Calculated properties

Crystal  Space group  System  Functional  Result
Ti-Nb-Co-Ni compound TiNbCo5Ni  Pmm2  in the unit cell of TiNbCo5Al  LDA  D(E) averaged from about 0.2 eV below to about 0.2 eV above EF 1.175 states/eV per atom; spin polarization P close to the Fermi level -0.83 %; maximum site-projected spin moment 0.079 μB
Mn-Pd-Ni compound MnPd2Ni6  C2/m  -  PET-OMat-S (machine-learned potential)  K0 148 GPa
LiCrSe2 (lithium chromium selenide)  P-3m1  -  TASK  maximum site-projected spin moment 3.121 μB
Ti-Co-Cu compound TiCoCu  Cmcm  -  GGA-PBEsol  unit-cell edge length a 3.018 angstrom; length of lattice vector b 12.47 angstrom; c 3.898 angstrom; calculated density 7.716 g/cc; nearest-neighbor distance averaged over all atoms 2.474 angstrom; shortest Cu–X distance (X any atom) 2.477 angstrom